Calculated properties

* pristine (111) facet of Al, ordered monolayer of the thiol C11H25NS (R-SH → RS* + ½ H2, R = 11-aminoundecyl), 4.15 molecules per nm², 2 per cell: r2SCAN+rVV10 on rev-vdW-DF2 geometries (remark: not checked against measurements) work function of the unfunctionalized surface 4.15 eV
* bare RuO2(110), ordered monolayer of the carboxylic acid C5H10O2 (R-COOH → RCOO* + H*, R = butyl, H* on a surface anion), 5.1 molecules per nm², 2 per cell: r2SCAN+rVV10 on rev-vdW-DF2 geometries (remark: not checked against measurements; r2SCAN+rVV10's magnetism here may be an artefact) work function of the unfunctionalized surface 5.61 eV
* bare Ir(111), ordered monolayer of the phosphonic acid C2H7O3P (R-PO(OH)2 → RPO3H* + ½ H2, R = ethyl), 5.24 molecules per nm², 1 per cell: BEEF-vdW on rev-vdW-DF2 geometries (remark: not checked against measurements) work function of the unfunctionalized surface 5.72 eV
* pristine (111) facet of Pt, ordered monolayer of the phosphonic acid C12H24F3O3P (R-PO(OH)2 → RPO3H* + ½ H2, R = 12,12,12-trifluorododecyl), 4.28 molecules per nm², 2 per cell: optB88-vdW on rev-vdW-DF2 geometries (remark: not checked against measurements; noisy by about 0.05 eV) work function of the unfunctionalized surface 6.00 eV
* pristine (110) facet of Cu, ordered monolayer of the thiol C8H18S (R-SH → RS* + ½ H2, R = octyl), 5.58 molecules per nm², 1 per cell: BEEF-vdW on rev-vdW-DF2 geometries (remark: not checked against measurements) work function of the unfunctionalized surface 4.64 eV
* bare θ-TaN(0001), ending in Ta, ordered monolayer of the carboxylic acid C9H18O2 (R-COOH → RCOO* + ½ H2, R = octyl), 5.38 molecules per nm², 2 per cell: rev-vdW-DF2 (remark: not checked against measurements) work function of the unfunctionalized surface 5.29 eV
* pristine (0001) facet of Ti, ordered monolayer of the carboxylic acid C7H6O2 (R-COOH → RCOO* + ½ H2, R = phenyl), 3.85 molecules per nm², 2 per cell: BEEF-vdW on rev-vdW-DF2 geometries (remark: not checked against measurements; r2SCAN+rVV10's magnetism here may be an artefact) work function of the unfunctionalized surface 4.53 eV